HSE06 hybrid DFT gives germanium substituting for aluminum (Ge_Al) in copper gallium aluminum telluride Cu₂GaAlTe₄ [No. 82] (1 in 4) (remark: doubtful: it includes the strain energy of another functional's geometry) an energy of substitution of 2.00 eV. DFT-LDA predicts that germanium substituting for arsenic (Ge_As) (next to 2 Al and 2 In) in In₄AlPAs₄ [No. 119] (1 in 12) (remark: doubtful: it includes the strain energy of another functional's geometry) has an energy of substitution of 1.45 eV. MACE-MPA-0 (machine-learned potential) gives nickel substituting for iron (Ni_Fe) in Hf₂Fe₃Pt intermetallic [No. 194] (1 in 18) an energy of substitution of -0.14 eV. HSE06 hybrid DFT gives antimony substituting for aluminum (Sb_Al) in 211 MAX phase Nb₂AlC (1 in 8) (remark: doubtful) an energy of substitution of 0.63 eV.